First-principles data

compound & symmetry & case & theory & remark & lattice thermal conductivity (LTC) at T = 200 K [W/mK] & lattice thermal conductivity (LTC) at T = 400 K [W/mK] & lattice thermal conductivity (LTC) at T = 600 K [W/mK] \\
\hline
beta-Ga2O3 & C2/m & Si on Ga's site, tetrahedral Ga site, charge +1, no free-carrier scattering, 1e20 defects/cm³, averaged over directions & r²SCAN + T-matrix and Boltzmann transport & this method missed its lab check on dopants that give free carriers; the defect's scattering is probably a little low & 26.2 & 12.3 & 8.12 \\
InP (indium phosphide) & - & F_P defect, charge +2, F relaxed off the site, no free-carrier scattering, 1e20 defects/cm³ & HSE06 (partly with r²SCAN force constants) + T-matrix and Boltzmann transport & the same calculation in r2SCAN missed its lab check on dopants that give free carriers; the defect's scattering is probably a little low; rough, as a distortion around the defect is nearly unstable & 20.2 & 12.8 & 9.51 \\